Calculated properties

| Formula | Symmetry | Case | Functional | Remark | Calculated band gap [eV] | experimental value |
|---|---|---|---|---|---|---|
| TiV2Ga3 | Cmmm, no. 65 | - | PBEsol+DMFT | - | 0.0 | - |
| Ga5Al3N6As2 | P3m1, no. 156 | - | HSE06 | - | 0.0 | - |
| Ba2BiSbO6 | C2/m | - | r2SCAN | - | 2.3 | - |
| InGa5BP7 | R3m, no. 160 | with the lattice vectors of InGa5BAs7 | HSE06 | - | 0.6 | - |
| Ga4P3Sb | Amm2, no. 38 | - | WC | doubtful: the gap is so narrow that the bands may be crossed or inverted | 0.1 | - |
| Be2Cd4SeTe5 | P3m1, no. 156 | - | HSE06 | - | 1.5 | - |
| Ag | Fm-3m | -1% uniaxial strain along [110] | HSE06 | - | 0.0 | unstrained Ag (Fm-3m): band gap 0 eV (a metal, no gap) |
| Sr3CaSiGeO8 | C2, no. 5 | - | HSE06 | - | 5.4 | - |
| SnSi4Ge5 | Imm2, no. 44 | - | HISS | - | 1.0 | - |
| AuCd-type MoPt | - | shear strain of +1.2% between the [010] and [001] directions | HISS | - | 0.0 | - |
| K2AgPO4 | I-42m, no. 121 | - | r2SCAN | - | 2.0 | - |
| InAl4P5 | R3m | -0.5% biaxial strain in the (0001) plane | M05-2X | - | 3.8 | - |
| Hf3PtS3Se5 | P3m1, no. 156 | - | rev-vdW-DF2 | - | 0.2 | - |
| SrMnF6 | R-3m | - | HSE06 | - | 5.4 | - |
| Na2Pd3O4 | Immm, no. 71 | - | r2SCAN+D3(BJ) | - | 0.6 | - |
| tungsten oxytetrabromide (WOBr4) | P1, no. 1 | - | LDA | - | 1.0 | - |
| Rh2CuAl9 | P-3m1, no. 164 | - | HSE06 | - | 0.0 | - |
| Si3C | Imm2, no. 44 | -4.5% biaxial strain in (001), no Poisson relaxation | HSE06 | - | 0.0 | - |
| Pb5S2Se2Te | R3m, no. 160 | - | LAK | - | 1.0 | - |
| Zn5SeTe4 | R-3m, no. 166 | - | HSE06 | - | 0.0 | - |
| Cd6Zn2SSe7 | P3m1, no. 156 | ε_biax = +4.5% in the (0001) plane | HISS | - | 2.0 | - |
| LiFeF4 | Cmmm, no. 65 | ε_[100] = +1.6%, uniaxial | LDA+U | - | 2.8 | - |
| TaHfSi2P2 | P4mm | - | BEEF-vdW | - | 0.0 | - |
| HfCu2 | I4/mmm, no. 139 | - | HISS+SOC | - | 0.0 | - |